According to PBEsol+DMFT, Hf3 N7 Ti1 Zr3 (I4mm) has a largest lasting magnetic moment of any d shell in the paramagnetic regime of 0.143 Bohr magnetons and a largest unscreened (instantaneous) d-shell local moment of 1.433 Bohr magnetons.

According to HSE06, the point defect Au(Li) (site 2 of 2) in Föppl-structure dilithium peroxide (25% Au-doped) has a lattice parameter c of 8.941 angstrom, a mean distance between the dopant and its 6 nearest neighbours of 2.330 angstrom and a lattice volume change on a per-atom basis of 27.18 %.